Relaxed structures from a DFT study of these cases, among others:
- the reaction 1/2 H2(g) → H(surface) on initially bare Ru(0001), after adsorbing 1.3 H per nm²
- the reaction H(g) → H(surface) on initially bare Ru(0001), after adsorbing 1.3 H per nm²
- the removal of one surface atom as Ru(g) on initially bare Ru(0001), after adsorbing 1.3 H per nm²
- the removal of one surface atom as Ru(g) on bare Ru(0001)
- the reaction 1/2 H2(g) → H(surface) on initially bare Ru(0001), after adsorbing 4.0 H per nm²
- the reaction H(g) → H(surface) on initially bare Ru(0001), after adsorbing 4.0 H per nm²
- the removal of one surface atom as Ru(g) on initially bare Ru(0001), after adsorbing 4.0 H per nm²
- the reaction 1/2 H2(g) → H(surface) on initially bare Ru(0001), after adsorbing 5.3 H per nm²

They can include metastable forms and reference structures, such as a clean host or a free molecule. Learned potentials proposed many of the starting structures, and made any amorphous part.

The surface at one coverage (HRu60), relaxed in r2SCAN+rVV10 with the first 24 atoms held:
61
Lattice="9.3427 0 0 -4.6713 8.091 0 0 0 28" pbc="T T F"
Ru 3.114 0 2
Ru 7.786 0 2
Ru 0.779 1.349 2
Ru 5.45 1.349 2
Ru -1.557 2.697 2
Ru 3.114 2.697 2
Ru 0.779 4.045 2
Ru 5.45 4.045 2
Ru -1.557 5.394 2
Ru 3.114 5.394 2
Ru -3.893 6.742 2
Ru 0.779 6.742 2
Ru 1.557 0 4.126
Ru 6.229 0 4.126
Ru -0.779 1.349 4.126
Ru 3.893 1.349 4.126
Ru 1.557 2.697 4.126
Ru 6.229 2.697 4.126
Ru -0.779 4.045 4.126
Ru 3.893 4.045 4.126
Ru -3.114 5.394 4.126
Ru 1.557 5.394 4.126
Ru -0.779 6.742 4.126
Ru 3.893 6.742 4.126
Ru 5.451 1.349 6.247
Ru 3.114 2.695 6.248
Ru 0.777 4.044 6.248
Ru 5.449 4.046 6.248
Ru -1.557 5.395 6.247
Ru 0.78 6.741 6.247
Ru 3.115 0 6.256
Ru 7.786 -0.001 6.256
Ru 0.778 1.347 6.256
Ru -1.557 2.697 6.256
Ru 3.114 5.393 6.255
Ru -3.893 6.742 6.256
Ru 1.559 0 8.399
Ru 6.221 0 8.385
Ru -0.779 1.35 8.399
Ru 3.896 1.349 8.392
Ru 1.561 2.703 8.385
Ru 6.227 2.699 8.392
Ru -0.78 4.048 8.392
Ru 3.892 4.042 8.392
Ru -3.111 5.388 8.385
Ru 1.555 5.391 8.392
Ru -0.775 6.742 8.392
Ru 3.892 6.74 8.4
Ru 3.129 0 10.443
Ru 5.454 1.349 10.441
Ru -1.565 2.71 10.443
Ru 3.112 2.692 10.441
Ru 0.775 4.042 10.441
Ru 5.447 4.049 10.441
Ru -1.559 5.398 10.441
Ru 3.107 5.381 10.443
Ru 0.782 6.742 10.441
Ru 7.767 0 10.461
Ru 0.787 1.364 10.461
Ru -3.884 6.727 10.461
H 0 0 11.522

The surface at one coverage (H3Ru60), relaxed in r2SCAN+rVV10 with the first 24 atoms held:
63
Lattice="9.3427 0 0 -4.6713 8.091 0 0 0 28" pbc="T T F"
Ru 3.114 0 2
Ru 7.786 0 2
Ru 0.779 1.349 2
Ru 5.45 1.349 2
Ru -1.557 2.697 2
Ru 3.114 2.697 2
Ru 0.779 4.045 2
Ru 5.45 4.045 2
Ru -1.557 5.394 2
Ru 3.114 5.394 2
Ru -3.893 6.742 2
Ru 0.779 6.742 2
Ru 1.557 0 4.126
Ru 6.229 0 4.126
Ru -0.779 1.349 4.126
Ru 3.893 1.349 4.126
Ru 1.557 2.697 4.126
Ru 6.229 2.697 4.126
Ru -0.779 4.045 4.126
Ru 3.893 4.045 4.126
Ru -3.114 5.394 4.126
Ru 1.557 5.394 4.126
Ru -0.779 6.742 4.126
Ru 3.893 6.742 4.126
Ru 0.78 4.044 6.25
Ru -1.559 5.394 6.25
Ru 0.78 6.745 6.249
Ru 7.787 0 6.259
Ru 0.778 1.348 6.259
Ru 5.449 1.349 6.259
Ru -1.556 2.699 6.252
Ru 3.115 2.698 6.259
Ru 5.45 4.045 6.259
Ru 3.112 5.394 6.252
Ru -3.893 6.744 6.259
Ru -1.556 8.09 6.252
Ru 1.563 0.004 8.394
Ru 6.229 0.001 8.4
Ru 3.886 1.346 8.394
Ru 8.558 1.351 8.394
Ru 1.558 2.697 8.401
Ru 6.234 2.693 8.394
Ru -0.774 4.053 8.386
Ru 3.894 4.053 8.394
Ru -3.115 5.394 8.401
Ru 1.549 5.394 8.387
Ru -0.774 6.736 8.387
Ru 3.894 6.736 8.394
Ru 0.775 4.052 10.441
Ru -1.55 5.394 10.441
Ru 0.776 6.739 10.44
Ru 0.771 1.346 10.461
Ru 5.443 1.352 10.461
Ru -1.545 2.719 10.46
Ru 3.121 2.703 10.461
Ru 5.451 4.038 10.461
Ru 3.09 5.394 10.46
Ru -3.891 6.752 10.461
Ru -1.545 8.07 10.46
Ru 3.121 8.087 10.461
H 2.34 1.341 11.526
H 7.012 1.357 11.527
H 4.663 5.394 11.526

The surface at one coverage (H3Ru60), relaxed in r2SCAN+rVV10 with the first 24 atoms held:
63
Lattice="9.3427 0 0 -4.6713 8.091 0 0 0 28" pbc="T T F"
Ru 3.114 0 2
Ru 7.786 0 2
Ru 0.779 1.349 2
Ru 5.45 1.349 2
Ru -1.557 2.697 2
Ru 3.114 2.697 2
Ru 0.779 4.045 2
Ru 5.45 4.045 2
Ru -1.557 5.394 2
Ru 3.114 5.394 2
Ru -3.893 6.742 2
Ru 0.779 6.742 2
Ru 1.557 0 4.126
Ru 6.229 0 4.126
Ru -0.779 1.349 4.126
Ru 3.893 1.349 4.126
Ru 1.557 2.697 4.126
Ru 6.229 2.697 4.126
Ru -0.779 4.045 4.126
Ru 3.893 4.045 4.126
Ru -3.114 5.394 4.126
Ru 1.557 5.394 4.126
Ru -0.779 6.742 4.126
Ru 3.893 6.742 4.126
Ru 3.114 0.001 6.251
Ru 7.785 0 6.251
Ru 0.78 1.348 6.251
Ru 5.45 1.349 6.264
Ru -1.558 2.698 6.251
Ru 3.114 2.697 6.251
Ru 0.779 4.046 6.264
Ru 5.451 4.045 6.251
Ru -1.557 5.394 6.251
Ru 3.114 5.395 6.251
Ru -3.893 6.743 6.264
Ru 0.78 6.742 6.251
Ru 1.559 0.003 8.402
Ru -0.778 1.349 8.368
Ru 3.889 1.349 8.401
Ru 1.559 2.694 8.401
Ru 6.23 2.7 8.402
Ru -0.782 4.045 8.401
Ru 3.893 4.046 8.368
Ru -3.113 5.391 8.401
Ru 1.559 5.397 8.402
Ru -0.778 6.743 8.368
Ru 3.889 6.742 8.401
Ru 1.559 8.088 8.401
Ru 5.45 1.349 10.443
Ru 0.779 4.046 10.443
Ru -3.893 6.743 10.443
Ru 7.794 0.015 10.462
Ru 0.762 1.35 10.462
Ru -1.548 2.683 10.462
Ru 3.122 2.712 10.462
Ru 5.433 4.047 10.462
Ru -1.549 5.409 10.462
Ru 3.124 5.38 10.462
Ru 0.762 6.744 10.462
Ru -1.548 8.077 10.462
H 2.336 1.348 11.517
H -2.336 4.045 11.517
H 2.336 6.742 11.517

The surface at one coverage (H4Ru60), relaxed in r2SCAN+rVV10 with the first 24 atoms held:
64
Lattice="9.3427 0 0 -4.6713 8.091 0 0 0 28" pbc="T T F"
Ru 3.114 0 2
Ru 7.786 0 2
Ru 0.779 1.349 2
Ru 5.45 1.349 2
Ru -1.557 2.697 2
Ru 3.114 2.697 2
Ru 0.779 4.045 2
Ru 5.45 4.045 2
Ru -1.557 5.394 2
Ru 3.114 5.394 2
Ru -3.893 6.742 2
Ru 0.779 6.742 2
Ru 1.557 0 4.126
Ru 6.229 0 4.126
Ru -0.779 1.349 4.126
Ru 3.893 1.349 4.126
Ru 1.557 2.697 4.126
Ru 6.229 2.697 4.126
Ru -0.779 4.045 4.126
Ru 3.893 4.045 4.126
Ru -3.114 5.394 4.126
Ru 1.557 5.394 4.126
Ru -0.779 6.742 4.126
Ru 3.893 6.742 4.126
Ru 3.115 0.001 6.249
Ru 3.114 2.698 6.247
Ru 7.784 2.697 6.25
Ru 3.114 5.395 6.25
Ru 7.787 0.003 6.26
Ru 0.778 1.346 6.262
Ru 5.449 1.348 6.258
Ru 0.779 4.047 6.254
Ru 5.449 4.047 6.256
Ru -1.557 5.393 6.251
Ru -3.892 6.746 6.259
Ru 0.78 6.742 6.264
Ru 6.229 0.002 8.402
Ru -0.78 1.354 8.393
Ru 3.89 1.353 8.375
Ru 1.557 2.697 8.395
Ru 6.229 2.699 8.402
Ru -0.777 4.047 8.372
Ru 3.896 4.04 8.38
Ru -3.114 5.396 8.396
Ru 1.558 5.394 8.396
Ru -0.787 6.744 8.395
Ru 3.889 6.738 8.388
Ru -3.11 8.089 8.399
Ru 5.43 4.047 10.436
Ru 7.812 0.004 10.484
Ru 0.773 1.333 10.47
Ru 5.42 1.369 10.46
Ru 3.142 2.699 10.464
Ru 7.77 2.713 10.456
Ru 0.756 4.064 10.464
Ru -1.542 5.373 10.458
Ru 3.128 5.39 10.452
Ru 0.767 6.722 10.458
Ru -3.896 6.759 10.46
Ru -1.536 8.09 10.456
H 7.007 1.368 11.52
H 1.571 2.711 11.501
H -2.326 6.734 11.52
H 2.354 6.726 11.524

The surface at one coverage (H4Ru60), relaxed in r2SCAN+rVV10 with the first 24 atoms held:
64
Lattice="9.3427 0 0 -4.6713 8.091 0 0 0 28" pbc="T T F"
Ru 3.114 0 2
Ru 7.786 0 2
Ru 0.779 1.349 2
Ru 5.45 1.349 2
Ru -1.557 2.697 2
Ru 3.114 2.697 2
Ru 0.779 4.045 2
Ru 5.45 4.045 2
Ru -1.557 5.394 2
Ru 3.114 5.394 2
Ru -3.893 6.742 2
Ru 0.779 6.742 2
Ru 1.557 0 4.126
Ru 6.229 0 4.126
Ru -0.779 1.349 4.126
Ru 3.893 1.349 4.126
Ru 1.557 2.697 4.126
Ru 6.229 2.697 4.126
Ru -0.779 4.045 4.126
Ru 3.893 4.045 4.126
Ru -3.114 5.394 4.126
Ru 1.557 5.394 4.126
Ru -0.779 6.742 4.126
Ru 3.893 6.742 4.126
Ru 3.115 0 6.247
Ru 0.779 1.351 6.248
Ru 3.116 5.395 6.248
Ru 0.779 6.743 6.248
Ru 7.785 0.002 6.26
Ru 5.45 1.349 6.255
Ru -1.556 2.698 6.257
Ru 3.116 2.697 6.26
Ru 0.778 4.045 6.254
Ru 5.45 4.046 6.257
Ru -1.557 5.394 6.267
Ru -3.893 6.742 6.254
Ru 1.558 0.001 8.366
Ru 6.225 0 8.399
Ru -0.772 1.347 8.393
Ru 3.894 1.345 8.399
Ru 1.558 2.697 8.399
Ru 6.229 2.698 8.379
Ru -0.775 4.044 8.407
Ru 3.888 4.05 8.393
Ru 1.558 5.396 8.365
Ru 6.225 5.397 8.406
Ru 3.892 6.743 8.399
Ru -0.774 6.75 8.395
Ru 7.783 0.005 10.44
Ru 3.12 2.698 10.441
Ru 0.789 1.337 10.457
Ru 5.453 1.354 10.463
Ru 7.782 2.681 10.483
Ru 5.437 4.035 10.483
Ru 0.806 4.063 10.46
Ru -1.545 5.416 10.46
Ru 3.099 5.398 10.457
Ru 0.785 6.723 10.458
Ru -3.892 6.775 10.46
Ru -1.577 8.087 10.458
H 0.016 2.681 11.517
H 6.993 4.022 11.523
H 4.649 5.4 11.517
H -0.004 8.084 11.516

The surface at one coverage (H6Ru60), relaxed in r2SCAN+rVV10 with the first 24 atoms held:
66
Lattice="9.3427 0 0 -4.6713 8.091 0 0 0 28" pbc="T T F"
Ru 3.114 0 2
Ru 7.786 0 2
Ru 0.779 1.349 2
Ru 5.45 1.349 2
Ru -1.557 2.697 2
Ru 3.114 2.697 2
Ru 0.779 4.045 2
Ru 5.45 4.045 2
Ru -1.557 5.394 2
Ru 3.114 5.394 2
Ru -3.893 6.742 2
Ru 0.779 6.742 2
Ru 1.557 0 4.126
Ru 6.229 0 4.126
Ru -0.779 1.349 4.126
Ru 3.893 1.349 4.126
Ru 1.557 2.697 4.126
Ru 6.229 2.697 4.126
Ru -0.779 4.045 4.126
Ru 3.893 4.045 4.126
Ru -3.114 5.394 4.126
Ru 1.557 5.394 4.126
Ru -0.779 6.742 4.126
Ru 3.893 6.742 4.126
Ru 3.112 0.001 6.254
Ru 7.786 0.001 6.25
Ru 0.779 1.351 6.262
Ru 5.451 1.352 6.254
Ru -1.555 2.698 6.262
Ru 3.115 2.698 6.25
Ru 0.778 4.045 6.263
Ru 5.451 4.044 6.254
Ru -1.557 5.395 6.25
Ru 3.113 5.396 6.254
Ru -3.891 6.745 6.254
Ru 0.781 6.742 6.254
Ru 1.556 0.002 8.404
Ru 6.227 0.005 8.38
Ru 3.89 1.345 8.38
Ru 8.562 1.345 8.397
Ru 1.562 2.697 8.397
Ru 6.23 2.697 8.404
Ru -0.781 4.05 8.397
Ru 3.89 4.051 8.38
Ru 1.557 5.394 8.403
Ru 6.227 5.391 8.38
Ru -0.773 6.742 8.38
Ru 3.898 6.744 8.38
Ru 5.436 1.337 10.452
Ru 0.775 1.358 10.485
Ru -1.547 2.699 10.485
Ru 3.142 2.698 10.475
Ru 0.775 4.039 10.486
Ru 5.436 4.061 10.452
Ru -1.571 5.419 10.475
Ru 3.134 5.401 10.452
Ru 5.447 6.725 10.452
Ru 0.775 6.763 10.452
Ru -1.537 8.086 10.452
Ru 3.101 8.068 10.476
H 6.993 1.32 11.522
H 2.369 1.351 11.523
H 2.368 4.044 11.521
H -2.35 4.075 11.523
H -0.017 5.421 11.521
H 4.653 8.064 11.522

The surface at one coverage (H6Ru60), relaxed in r2SCAN+rVV10 with the first 24 atoms held:
66
Lattice="9.3427 0 0 -4.6713 8.091 0 0 0 28" pbc="T T F"
Ru 3.114 0 2
Ru 7.786 0 2
Ru 0.779 1.349 2
Ru 5.45 1.349 2
Ru -1.557 2.697 2
Ru 3.114 2.697 2
Ru 0.779 4.045 2
Ru 5.45 4.045 2
Ru -1.557 5.394 2
Ru 3.114 5.394 2
Ru -3.893 6.742 2
Ru 0.779 6.742 2
Ru 1.557 0 4.126
Ru 6.229 0 4.126
Ru -0.779 1.349 4.126
Ru 3.893 1.349 4.126
Ru 1.557 2.697 4.126
Ru 6.229 2.697 4.126
Ru -0.779 4.045 4.126
Ru 3.893 4.045 4.126
Ru -3.114 5.394 4.126
Ru 1.557 5.394 4.126
Ru -0.779 6.742 4.126
Ru 3.893 6.742 4.126
Ru 3.112 0.001 6.25
Ru 7.783 0.001 6.25
Ru 0.779 1.349 6.259
Ru 5.451 1.349 6.259
Ru 3.112 2.698 6.25
Ru 7.783 2.698 6.25
Ru 0.779 4.046 6.259
Ru 5.451 4.046 6.259
Ru -1.559 5.395 6.25
Ru 3.112 5.395 6.25
Ru -3.892 6.743 6.259
Ru 0.779 6.744 6.259
Ru 1.553 0 8.405
Ru 6.224 0 8.405
Ru 3.888 1.349 8.374
Ru 8.559 1.349 8.374
Ru 1.553 2.697 8.405
Ru 6.224 2.697 8.405
Ru -0.783 4.046 8.374
Ru 3.888 4.046 8.374
Ru 1.553 5.394 8.405
Ru 6.224 5.394 8.405
Ru -0.783 6.743 8.374
Ru 3.888 6.743 8.374
Ru 3.129 0.001 10.477
Ru 7.8 0.001 10.477
Ru 0.751 1.351 10.459
Ru 5.423 1.351 10.459
Ru -1.542 2.698 10.477
Ru 3.129 2.698 10.477
Ru 0.751 4.048 10.459
Ru 5.423 4.048 10.459
Ru -1.542 5.395 10.477
Ru 3.129 5.395 10.477
Ru 0.751 6.745 10.459
Ru 5.423 6.745 10.459
H 2.355 1.349 11.517
H 7.026 1.349 11.517
H -2.317 4.046 11.517
H 2.355 4.046 11.517
H -2.317 6.744 11.517
H 2.355 6.744 11.517

The surface at one coverage (H9Ru60), relaxed in r2SCAN+rVV10 with the first 24 atoms held:
69
Lattice="9.3427 0 0 -4.6713 8.091 0 0 0 28" pbc="T T F"
Ru 3.114 0 2
Ru 7.786 0 2
Ru 0.779 1.349 2
Ru 5.45 1.349 2
Ru -1.557 2.697 2
Ru 3.114 2.697 2
Ru 0.779 4.045 2
Ru 5.45 4.045 2
Ru -1.557 5.394 2
Ru 3.114 5.394 2
Ru -3.893 6.742 2
Ru 0.779 6.742 2
Ru 1.557 0 4.126
Ru 6.229 0 4.126
Ru -0.779 1.349 4.126
Ru 3.893 1.349 4.126
Ru 1.557 2.697 4.126
Ru 6.229 2.697 4.126
Ru -0.779 4.045 4.126
Ru 3.893 4.045 4.126
Ru -3.114 5.394 4.126
Ru 1.557 5.394 4.126
Ru -0.779 6.742 4.126
Ru 3.893 6.742 4.126
Ru 3.115 2.698 6.247
Ru 5.45 4.046 6.249
Ru 3.113 0 6.259
Ru 7.785 0.001 6.254
Ru 0.78 1.35 6.257
Ru 5.452 1.351 6.257
Ru -1.557 2.698 6.253
Ru 0.778 4.047 6.256
Ru -1.557 5.397 6.255
Ru 3.113 5.397 6.251
Ru -3.89 6.744 6.257
Ru 0.78 6.743 6.263
Ru 1.551 0.002 8.4
Ru 6.224 0.002 8.394
Ru 3.893 1.347 8.379
Ru -0.779 1.35 8.381
Ru 1.561 2.698 8.388
Ru 6.23 2.703 8.394
Ru -0.778 4.047 8.381
Ru 3.892 4.048 8.368
Ru 1.558 5.391 8.404
Ru 6.224 5.39 8.39
Ru -0.779 6.744 8.39
Ru 3.893 6.744 8.379
Ru 5.421 4.046 10.447
Ru 3.123 0.021 10.496
Ru 0.764 1.378 10.47
Ru 5.442 1.37 10.467
Ru -1.554 2.696 10.47
Ru 3.125 2.711 10.464
Ru 0.766 4.024 10.472
Ru -1.569 5.381 10.498
Ru 3.147 5.385 10.468
Ru 0.782 6.741 10.496
Ru 5.445 6.725 10.47
Ru 3.133 8.088 10.496
H 4.661 0.018 11.534
H 9.328 0.002 11.528
H 2.345 1.373 11.52
H 7.018 1.357 11.518
H 2.372 4.034 11.52
H 6.996 4.042 11.521
H -0.016 5.374 11.527
H -2.341 6.731 11.52
H 2.36 6.737 11.522

The surface at one coverage (H9Ru60), relaxed in r2SCAN+rVV10 with the first 24 atoms held:
69
Lattice="9.3427 0 0 -4.6713 8.091 0 0 0 28" pbc="T T F"
Ru 3.114 0 2
Ru 7.786 0 2
Ru 0.779 1.349 2
Ru 5.45 1.349 2
Ru -1.557 2.697 2
Ru 3.114 2.697 2
Ru 0.779 4.045 2
Ru 5.45 4.045 2
Ru -1.557 5.394 2
Ru 3.114 5.394 2
Ru -3.893 6.742 2
Ru 0.779 6.742 2
Ru 1.557 0 4.126
Ru 6.229 0 4.126
Ru -0.779 1.349 4.126
Ru 3.893 1.349 4.126
Ru 1.557 2.697 4.126
Ru 6.229 2.697 4.126
Ru -0.779 4.045 4.126
Ru 3.893 4.045 4.126
Ru -3.114 5.394 4.126
Ru 1.557 5.394 4.126
Ru -0.779 6.742 4.126
Ru 3.893 6.742 4.126
Ru 3.115 0.001 6.25
Ru 3.115 5.395 6.25
Ru 7.785 0.001 6.256
Ru 5.452 1.348 6.256
Ru 0.78 1.351 6.256
Ru -1.556 2.698 6.25
Ru 3.113 2.698 6.256
Ru 0.78 4.045 6.256
Ru 5.451 4.048 6.256
Ru -1.558 5.395 6.256
Ru -3.891 6.742 6.256
Ru 0.78 6.745 6.256
Ru 1.556 0 8.38
Ru 6.229 0 8.405
Ru -0.777 1.347 8.38
Ru 3.894 1.351 8.38
Ru 1.557 2.697 8.405
Ru 6.227 2.697 8.38
Ru -0.777 4.048 8.38
Ru 3.894 4.044 8.38
Ru -3.114 5.394 8.405
Ru 1.556 5.394 8.38
Ru -0.777 6.741 8.38
Ru 3.894 6.745 8.38
Ru 3.115 0.001 10.494
Ru 7.814 0.001 10.472
Ru 0.766 1.326 10.473
Ru 5.437 1.373 10.472
Ru -1.556 2.698 10.494
Ru 3.143 2.698 10.472
Ru 5.437 4.023 10.473
Ru 0.765 4.07 10.472
Ru -1.529 5.395 10.472
Ru 3.115 5.395 10.494
Ru 0.766 6.72 10.473
Ru -3.906 6.767 10.472
H 4.651 0 11.52
H 2.346 1.331 11.52
H 7.017 1.366 11.52
H -0.02 2.697 11.52
H -2.325 4.028 11.52
H 2.346 4.063 11.52
H 4.651 5.394 11.52
H 2.346 6.725 11.52
H -2.325 6.76 11.52

The surface at one coverage (H12Ru60), relaxed in r2SCAN+rVV10 with the first 24 atoms held:
72
Lattice="9.3427 0 0 -4.6713 8.091 0 0 0 28" pbc="T T F"
Ru 3.114 0 2
Ru 7.786 0 2
Ru 0.779 1.349 2
Ru 5.45 1.349 2
Ru -1.557 2.697 2
Ru 3.114 2.697 2
Ru 0.779 4.045 2
Ru 5.45 4.045 2
Ru -1.557 5.394 2
Ru 3.114 5.394 2
Ru -3.893 6.742 2
Ru 0.779 6.742 2
Ru 1.557 0 4.126
Ru 6.229 0 4.126
Ru -0.779 1.349 4.126
Ru 3.893 1.349 4.126
Ru 1.557 2.697 4.126
Ru 6.229 2.697 4.126
Ru -0.779 4.045 4.126
Ru 3.893 4.045 4.126
Ru -3.114 5.394 4.126
Ru 1.557 5.394 4.126
Ru -0.779 6.742 4.126
Ru 3.893 6.742 4.126
Ru 3.115 0 6.252
Ru 7.786 0 6.252
Ru 0.779 1.349 6.252
Ru 5.45 1.349 6.252
Ru -1.557 2.697 6.252
Ru 3.115 2.697 6.252
Ru 0.779 4.046 6.252
Ru 5.45 4.046 6.252
Ru -1.556 5.394 6.252
Ru 3.115 5.394 6.252
Ru -3.892 6.743 6.252
Ru 0.779 6.743 6.252
Ru 1.557 -0.001 8.382
Ru 6.229 -0.001 8.382
Ru -0.778 1.348 8.382
Ru 3.893 1.348 8.382
Ru 1.557 2.697 8.382
Ru 6.229 2.697 8.382
Ru -0.778 4.045 8.382
Ru 3.893 4.045 8.382
Ru -3.114 5.394 8.382
Ru 1.557 5.394 8.382
Ru -0.778 6.742 8.382
Ru 3.893 6.742 8.382
Ru 3.114 -0.001 10.482
Ru 7.786 -0.001 10.482
Ru 0.779 1.348 10.482
Ru 5.45 1.348 10.482
Ru -1.557 2.696 10.482
Ru 3.114 2.696 10.482
Ru 0.779 4.045 10.482
Ru 5.45 4.045 10.482
Ru -1.557 5.393 10.482
Ru 3.114 5.393 10.482
Ru -3.893 6.742 10.482
Ru 0.778 6.742 10.482
H 4.671 -0.001 11.524
H 9.342 -0.001 11.524
H 2.334 1.347 11.524
H 7.007 1.347 11.524
H 0 2.696 11.524
H 4.671 2.696 11.524
H -2.336 4.044 11.524
H 2.335 4.045 11.524
H 0 5.393 11.524
H 4.671 5.393 11.524
H -2.336 6.741 11.524
H 2.336 6.742 11.524

The surface at one coverage (H18Ru60), relaxed in r2SCAN+rVV10 with the first 24 atoms held:
78
Lattice="9.3427 0 0 -4.6713 8.091 0 0 0 28" pbc="T T F"
Ru 3.114 0 2
Ru 7.786 0 2
Ru 0.779 1.349 2
Ru 5.45 1.349 2
Ru -1.557 2.697 2
Ru 3.114 2.697 2
Ru 0.779 4.045 2
Ru 5.45 4.045 2
Ru -1.557 5.394 2
Ru 3.114 5.394 2
Ru -3.893 6.742 2
Ru 0.779 6.742 2
Ru 1.557 0 4.126
Ru 6.229 0 4.126
Ru -0.779 1.349 4.126
Ru 3.893 1.349 4.126
Ru 1.557 2.697 4.126
Ru 6.229 2.697 4.126
Ru -0.779 4.045 4.126
Ru 3.893 4.045 4.126
Ru -3.114 5.394 4.126
Ru 1.557 5.394 4.126
Ru -0.779 6.742 4.126
Ru 3.893 6.742 4.126
Ru 0.781 1.345 6.243
Ru 5.449 1.352 6.232
Ru -1.555 2.698 6.242
Ru 0.775 4.048 6.243
Ru -1.56 5.397 6.246
Ru 3.115 5.392 6.246
Ru 0.781 6.75 6.246
Ru 5.45 6.735 6.239
Ru 3.111 0.007 6.257
Ru 3.11 2.7 6.258
Ru 5.443 4.045 6.259
Ru 3.118 8.08 6.259
Ru -0.766 4.053 8.347
Ru -0.755 1.343 8.352
Ru 3.906 1.358 8.393
Ru 1.54 2.701 8.385
Ru 6.21 2.704 8.357
Ru 3.898 4.05 8.387
Ru 1.55 5.397 8.382
Ru 6.212 5.401 8.37
Ru -0.778 6.739 8.375
Ru 3.906 6.727 8.395
Ru -3.124 8.075 8.387
Ru 1.551 8.09 8.357
H 7.063 1.34 9.547
H 6.949 4.036 9.634
Ru 3.113 0.014 10.463
Ru 0.834 1.32 10.463
Ru 5.369 1.307 10.502
Ru 3.068 2.684 10.466
Ru 0.814 4.058 10.468
Ru 3.067 5.377 10.465
Ru 0.78 6.735 10.463
Ru -3.889 6.774 10.483
Ru -1.498 2.703 10.648
Ru -1.535 5.431 10.587
Ru 3.115 8.072 10.69
Ru 5.404 4.051 10.906
H 2.337 1.33 11.546
H 2.316 4.042 11.541
H 2.327 6.714 11.545
H -0.008 8.076 11.547
H 0.04 2.594 11.551
H 4.5 2.68 11.579
H 4.496 5.379 11.588
H 0.031 5.531 11.565
H -2.207 6.816 11.566
H -4.655 8.073 11.552
H 6.48 2.855 11.694
H -1.2 4.024 11.701
H -2.883 5.087 11.736
H 7.576 1.365 11.785
H 2.976 8.061 12.284
H 5.34 4.028 12.486

A gas (HRu, net moment 3 μB), relaxed in r2SCAN+rVV10:
2
HRu
Ru 0.053 0.032 -0.794
H -0.053 -0.032 0.794
